Computed values

crystal & space group & system & method & remark & result \\
\hline
the aqueous cleavage of the Si-N bond of Si(NH2)2F-NHSiH3 (a cluster model of silicon nitride) by acid hydrolysis with H3O⁺ & - & 1 further explicit water, etchant at 1 mol/L, associative path & DLPNO-CCSD(T)/CBS//B3LYP-D4 plus ωB97M-V/SMD solvation & this method missed its lab check; the change with temperature is unreliable; probably overstates the barrier, as another protonated group would leave first; with so few waters the separated reactants lie too high, so the etchant seems too reactive; ωB97M-V's Si-N barriers are far below those from measured etch rates & log10 of the pseudo-first-order Eyring rate constant per bond in s⁻¹ at 80 °C and 1 mol/L etchant 0.3; log10 of the pseudo-first-order Eyring rate constant per bond in s⁻¹ at 160 °C and 1 mol/L etchant 2.3 \\
interstitial oxygen in amorphous indium zinc oxide (In:Zn = 1:3) & - & at a site where it rests at charge 0 as a peroxide ion, with O bonded to Zn at 1.94 Å, Zn at 2.09 Å, In at 2.42 Å, and O bonded to Zn at 2.01 Å, In at 2.16 Å, Zn at 2.50 Å & HSE06 & a learned potential made the glass; not checked against measurements, and a related check on crystals missed; one site in one model & ε(0/−2) − E_v 1.62 eV \\
an adlayer of Cp on Ir(111) & - & 1.61 nm² cell & optB88-vdW//rev-vdW-DF2 & not checked against measurements & average formation energy per adsorbed species at 0.6 per square nanometre, relative to CH4 and H2 in the gas phase 3.75 eV; average formation energy per adsorbed species at 1.2 per square nanometre, relative to CH4 and H2 in the gas phase 3.84 eV; average formation energy per adsorbed species at 1.9 per square nanometre, relative to CH4 and H2 in the gas phase 3.94 eV; average formation energy per adsorbed species at 2.5 per square nanometre, relative to CH4 and H2 in the gas phase 4.01 eV; average formation energy per adsorbed species at 3.1 per square nanometre, relative to CH4 and H2 in the gas phase 4.44 eV; average formation energy per adsorbed species at 3.7 per square nanometre, relative to CH4 and H2 in the gas phase 4.81 eV \\
interstitial O in amorphous In-Ga-Zn-O with an In:Ga:Zn atomic ratio of 4:1:1 & - & at a site where it rests at charge 0 as a peroxide ion, with O bonded to In at 2.12 Å, In at 2.29 Å, and O bonded to Ga at 2.07 Å, In at 2.17 Å, In at 2.49 Å & r2SCAN & a learned potential made the glass; not checked against measurements, and a related check on crystals missed; a single hole may be bound too weakly; one site in one model; includes a lasting rearrangement of the glass & effective two-electron correlation energy (U_eff) -0.20 eV \\
an extra O atom in amorphous TaC & - & in one cell, at the most stable site, with nearby atoms Ta 1.98, Ta 2.12, Ta 2.25 Å away, without zero-point energy & PBEsol on rescaled r²SCAN geometries & not checked against measurements; the glass itself settled at a site, which makes this unsure; a most stable site has a host atom moved to another place, and a lower one may have been missed; a learned potential made the glass & energy change per atom on dissolving from triplet O2 gas into the most stable site -4.14 eV \\
cobalt at the (20-21)[1-210] symmetric tilt grain boundary in hcp ruthenium & - & substituting for Ru 1.3 Å from the boundary plane, one solute atom per 0.72 nm² & r2SCAN & this method missed its lab check & E_seg vs. substitutional solute in bulk Ru (E_seg < 0: segregation favored) -0.22 eV \\
acid–base equilibrium [MnCl(H2O)5]²⁺ ⇌ H⁺ + [MnCl(OH)(H2O)4]⁺ in aqueous medium & - & - & r²SCAN-D4/SMD//B3LYP-D4 with no outer waters and a literature proton hydration energy & the same calculation in ωB97M-V/SMD missed its lab check; the method's mean absolute error on like measurements is 4.0 log units & pK_a at 25 °C -6.9 \\
diamond-cubic Ge & Fd-3m & O on Ge's site, neutral, O relaxed off the site & HSE06 (partly with r²SCAN force constants) + T-matrix and Boltzmann transport & the same calculation in r2SCAN missed its lab check; from a small supercell, whose images affect the defect strongly; rough, as an atom is too loosely held to be harmonic; rough, as it relaxed to another structure than r2SCAN's; that move may be an artifact of one k-point; rough, as its distortion may be an artifact of one k-point & lattice heat conductivity for 1 × 10¹⁷ defects per cubic centimetre at 300 K 65.0 W m-1 K-1; k_L (300 K, defect conc. 1e18 cm⁻³) 59.1 W m-1 K-1; lattice thermal conductivity at 300 K for a defect concentration of 1 × 10¹⁹ cm⁻³ 43.4 W m-1 K-1; 300 K lattice thermal conductivity at a defect density of 1E20 cm-3 20.4 W m-1 K-1 \\
ZrGeSb & P4/nmm, No. 129 & r2SCAN structure & LAK + Boltzmann transport with a constant mean free path & the same calculation in r2SCAN missed its lab check; so anisotropic that a polycrystal's value can lie far from the mean & single-band carrier concentration at 295 K from the absolute value of the mean R_H 1.74 ×10²² cm⁻³; μ_H(295 K) per nm of mean free path 1.93 cm² V⁻¹ s⁻¹ \\
a-SiO2 slab with 4.1 surface OH per nm² & - & reaction [C8H10O2Si]H* + RuO4 → [C8H10O2Si]ORuO2(OH)* at a full inhibitor layer of trimethoxy(phenyl)silane (bound by SiPh(OMe)3 + H* → SiC8H11O2* + CH4O; 2.1 per nm²), less one molecule per cell,, 1.45 nm² cell, gas at 10 Pa & transition-state theory on rev-vdW-DF2//r²SCAN+rVV10 & not checked against measurements; a lower path may exist; one patch of a glass that a learned potential made; the reference layer relaxed to a lower form; the slab has a lower form; with estimated vibrations & log10(r_net / s⁻¹) per site at 150 °C, competing reactions neglected -6.0; log10(r_net / s⁻¹) per site at 250 °C, competing reactions neglected -4.8; log10(r_net / s⁻¹) per site at 350 °C, competing reactions neglected -4.0 \\
gaseous Ru(NMe2) & - & name: (dimethylamido)ruthenium & B2GP-PLYP-D3(BJ)//ωB97X-D3(BJ) & the doublet is spin-contaminated, so the true gap may differ much & change in electronic energy from quartet to doublet 0.52 eV \\
Cu2O(100) with 5.6 bridging OH per nm² (a model of copper's native oxide), carrying the product of O-H* + RuO4 → O-RuO3(OH)* & - & H2 adsorbed, 1.43 nm² cell & transition-state theory on rev-vdW-DF2//r²SCAN+rVV10 & not checked against measurements; the precursor's own reaction is doubtful & log10 of the rate constant for non-dissociative desorption in s⁻¹ at 350 °C 13.1; log10 of the rate constant for non-dissociative desorption in s⁻¹ at 450 °C 13.0 \\
gaseous TiF2(NMe2)2⁺ & - & doublet, cation of: bis(dimethylamido)difluorotitanium & ωB97X-D3(BJ) & - & r(Ti-F) (center to ligand) 1.751 Å; minimum center–ligand bond length r(Ti–N) 1.841 Å; longest center-to-ligand Ti–N distance 2.011 Å; angle F-Ti-F 124 degrees; minimum F-Ti-N angle 105 degrees; maximum F-Ti-N angle 111 degrees \\
N vacancy with added O near the interface of pseudomorphic Al0.25Ga0.75N on GaN(0001) & - & 1.6 Å into the GaN from interface 1, the Ga face, (0001), of GaN against Al0.25Ga0.75N & HSE06 & one site in one model; shallow levels aren't counted & q (E_VBM ≤ E_F ≤ E_CBM, GaN) 1 e \\
a-Si3N4 with an areal density of 4.3 per nm² for NH2 and 4.3 per nm² for NH & - & reaction C5HF6O2* + H* → Hhfac at a full inhibitor layer of hexafluoroacetylacetone (enol) (bound by Hhfac + NH2* → C5HO2F6* + NH3; 1.7 per nm²), 1.16 nm² cell & transition-state theory on r²SCAN+rVV10 & this method missed its lab check on layers' densities and losses; its edge-sharing tetrahedra may be unusually reactive; one patch of a glass that a learned potential made; the slab has a lower form & log10 k_des (k_des in s⁻¹) for the gaseous product at 250 °C 10.6 \\
reaction SiClCH3* → CH3* + SiCl* on Ni-terminated δ-Ni2Si(100) (axes b < a < c) & - & - & optB88-vdW//rev-vdW-DF2 & not checked against measurements & Δ_rE for separately adsorbed species 0.44 eV \\